{"compound": "La₂Cu₂O₅", "space_group": "Pbam, orthorhombic", "method": "r2SCAN meta-GGA", "density of states effective mass for electrons [m0]": 2.9, "Nc at 300 K [per cm³]": 1.2e+20, "energy separation to the next conduction band of the same spin [eV]": 0.00, "hole effective mass mh* [m0]": 2.8, "hole density-of-states effective mass [m0]": 6.3, "effective valence band density of states (300 K) [per cm³]": 4e+20}
{"compound": "serpentine Co₃Si₂O₅(OH)₄", "space_group": "P31m, trigonal", "method": "r2SCAN+U+rVV10", "energy separation to the next valence band of the same spin [eV]": 0.00}
{"compound": "CaPt₂Zn₄", "space_group": "P4₂/mnm, tetragonal", "method": "r2SCAN meta-GGA", "density of states at the Fermi level [per eV per atom]": 0.29}
{"compound": "AgS", "space_group": "C2/c", "method": "r2SCAN meta-GGA", "mean atomic volume [Å³ per atom]": 20}
{"compound": "C19H11NO3", "space_group": "P-1", "method": "r2SCAN+rVV10", "valence-band separation Ev1 − Ev2 [eV]": 0.22}
{"compound": "NaLiTiS₃", "space_group": "P2₁/m, monoclinic", "method": "r2SCAN meta-GGA", "modulus of the lithium nuclear quadrupole coupling e²Qq/h [MHz]": 0.051, "highest pure quadrupole resonance frequency of lithium [MHz]": 0.026, "EFG Vzz (Ti) [×10²¹ V/m²]": -0.82, "η of the EFG at Ti": 0.24, "modulus of the titanium nuclear quadrupole coupling e²Qq/h [MHz]": 4.90, "highest pure quadrupole resonance frequency of titanium [MHz]": 1.04}
{"compound": "URhGe₂", "space_group": "Immm, orthorhombic", "method": "r2SCAN meta-GGA", "electron occupation of the 6d subshell per uranium atom": 2.6, "centroid of the occupied U 6d PDOS (EF = 0) [eV]": -3.19, "electron occupation of the 5f subshell per uranium atom": 2.9, "centroid of the occupied U 5f PDOS (EF = 0) [eV]": -0.69, "electron occupation of the 4d subshell per rhodium atom": 8.3, "centroid of the occupied Rh 4d PDOS (EF = 0) [eV]": -3.08}
{"compound": "KMnCrCl₆", "space_group": "P3̄1c, trigonal", "method": "r2SCAN+U+rVV10", "net magnetic moment μ [μB per atom]": 0.9}
{"compound": "CuAuTeSe₃", "space_group": "P2₁/m, monoclinic", "method": "r2SCAN meta-GGA", "volume-normalized absorption cross section of a small nanosphere in water (400–700 nm) [μm²/μm³]": 16, "volume-normalized absorption cross section of a small nanosphere in water (700–1350 nm) [μm²/μm³]": 3.3}
{"compound": "ScTe", "space_group": "P4/nmm, tetragonal", "method": "r2SCAN+rVV10", "volume-normalized absorption cross section of a small nanosphere in water (400–700 nm) [μm²/μm³]": 11, "volume-normalized absorption cross section of a small nanosphere in water (700–1350 nm) [μm²/μm³]": 14}
{"compound": "Ca₂LaScSe₄", "space_group": "P2/m, monoclinic", "method": "r2SCAN+rVV10", "centroid of the occupied Se 4p PDOS (EF = 0) [eV]": -4.51}
{"compound": "Na₂CaPbBr₆", "space_group": "R3, rhombohedral", "method": "HSE06 hybrid DFT", "computed energy gap [eV]": 4.8}
{"compound": "AmP₂O₇", "space_group": "Pca2₁, orthorhombic", "method": "r2SCAN meta-GGA", "mean Bader effective charge QB of Am [e]": 2.62, "mean Bader effective charge QB of P [e]": 3.90, "mean Bader effective charge QB of O [e]": -1.49}
{"compound": "I-Cu₂WS₄", "method": "r2SCAN+rVV10", "ratio of bulk modulus to shear modulus": 1.48, "compressional wave velocity [km s⁻¹]": 3.50, "transverse wave speed cT [km s⁻¹]": 2.08, "mean sound speed [km s⁻¹]": 2.31, "Debye temp. [K]": 249, "minimum lattice thermal conductivity [W/m·K]": 0.56}
{"compound": "Y4Ir2Ag", "space_group": "R-3m", "method": "r2SCAN meta-GGA", "imaginary part of the interband dielectric function at 3 eV": 9.6, "imaginary part of the interband dielectric function at 5 eV": 10}
{"compound": "K2Mg3H8", "space_group": "C2/m", "method": "HSE06 hybrid DFT", "computed energy gap [eV]": 4.4}
{"compound": "Sr₂NiRhO₆", "space_group": "Fm3̄m, cubic", "method": "r2SCAN+U", "maximum spin moment within an atomic sphere [μB]": 1.70}
{"compound": "C₂H₁₀CeCl₃O₃", "space_group": "P1̄, triclinic", "method": "r2SCAN+rVV10 shifted to the HSE06 gap", "static index of refraction (electronic only)": 1.57, "electronic dielectric constant": 2.46, "RI at 589 nm": 1.58, "long-wavelength birefringence": 0.055, "birefringence at 589 nm": 0.057, "Vd": 78}
{"compound": "C₆H₅NO₇PbS", "space_group": "P1̄, triclinic", "method": "r2SCAN+rVV10", "incompressibility [GPa]": 24}
{"compound": "BaPd₁₂Si₆", "space_group": "R3̄m, rhombohedral", "method": "r2SCAN meta-GGA", "spectral position of the reflectivity minimum [nm]": 630, "R at the reflectance dip [%]": 48}
{"compound": "Sc₂AlGe₂", "space_group": "Immm, orthorhombic", "method": "r2SCAN meta-GGA", "volume-normalized absorption cross section of a small nanosphere in water (400–700 nm) [μm²/μm³]": 13, "volume-normalized absorption cross section of a small nanosphere in water (700–1350 nm) [μm²/μm³]": 4.8}
{"compound": "(O₂)Zn₂F₅", "space_group": "Cmmm, orthorhombic", "method": "r2SCAN meta-GGA", "elastic constant C11 [GPa]": 126, "elastic constant C12 [GPa]": 74.3, "elastic constant C13 [GPa]": 62.2, "elastic constant C22 [GPa]": 145, "elastic constant C23 [GPa]": 48.1, "elastic constant C33 [GPa]": 136}
{"compound": "LiInSnCl₆", "space_group": "P3̄1c, trigonal", "method": "r2SCAN+rVV10", "modulus of the chlorine nuclear quadrupole coupling e²Qq/h [MHz]": 23.4, "highest pure quadrupole resonance frequency of chlorine [MHz]": 12.5}
{"compound": "YMnW₂O₈", "space_group": "P1, triclinic", "method": "HSE06 hybrid DFT", "computed smallest direct gap [eV]": 1.75}